First-principles data

| crystal | case | functional | remark | mean Bader charge (added S bonded to 4 Zr, with at least one of those over 0.6 Å above it) [e] | mean S-Zr bond length (added S bonded to 4 Zr, with at least one of those over 0.6 Å above it) [Å] |
|---|---|---|---|---|---|
| initially bare ZrN(100), after adsorbing 19.1 S per nm² | 0.84 nm² cell | r²SCAN+rVV10 | a rebuilt layer, which a real surface needn't reach; the slab may be too thin | -1.17 | 2.685 |